First-principles data

| Crystal | Symmetry | Method | Formation enthalpy [eV per atom] |
|---|---|---|---|
| Au₂SbF₈ | C2/m | r²SCAN+rVV10 | -1.70 |
| Pu3Pb | Pm-3m | r2SCAN meta-GGA | -0.47 |
| CuGaCr4S8 | F-43m | r2SCAN meta-GGA | -0.99 |
| Mg₆GeO₈ | Fm-3m | r2SCAN meta-GGA | -2.77 |
| ordered Mg₀.₇₅Cd₀.₂₅O | Cmmm | r2SCAN meta-GGA | -2.47 |
| MnAlCrO4 | Imma | r²SCAN+U | -2.68 |
| ZrCuSiAs | P4/nmm | r2SCAN meta-GGA | -0.68 |
| Sm2MnTiO6 | P21/c | r²SCAN+U | -3.39 |
| Li₂CoW₂O₈ | P-1 | r²SCAN+U | -2.19 |
| BiF4 | I4/mmm | r²SCAN+rVV10 | -2.15 |
| Sn₅Te₆ | R-3m | r²SCAN+rVV10 | -0.27 |
| YBi(BO₃)₂ | R-3 | r2SCAN meta-GGA | -2.66 |
| LiCo6P4 | P-6m2 | r2SCAN meta-GGA | -0.56 |
| Sc₂Pd₃Cu | P-3m1 | r2SCAN meta-GGA | -0.72 |
| Nb₃TeI₇ | P3m1 | r²SCAN+rVV10 | -0.68 |
| RbLiSe | P4/nmm | r²SCAN+rVV10 | -1.39 |
| AgAlSiTe₄ | I-4 | r²SCAN+rVV10 | -0.27 |
| Ba₃Mo₂O₈ | C2 | r²SCAN+U | -2.65 |
| LiScP2O7 | P21 | r2SCAN meta-GGA | -2.85 |
| aluminum vanadate | C222₁ | r2SCAN meta-GGA | -2.82 |
| PdGeS | Pca2₁ | r2SCAN meta-GGA | -0.49 |
| BiRuO₄ | C2/c | r2SCAN meta-GGA | -1.20 |
| Eu₂BN₂Br | R-3m | r2SCAN meta-GGA | -1.59 |
| Mg₂OS | Pmmn | r2SCAN meta-GGA | -2.26 |